{"compound": "hexagonal tin carbide", "space_group": "P6₃mc", "method": "PET-MAD-S 1.6 (machine-learned potential)", "shear modulus (Hill average) [GPa]": 85.93, "Young's modulus (Hill average) [GPa]": 212.8, "elastic constant C11 [GPa]": 262.4, "elastic constant C12 [GPa]": 90.58, "elastic constant C13 [GPa]": 55.11, "elastic constant C33 [GPa]": 292.2}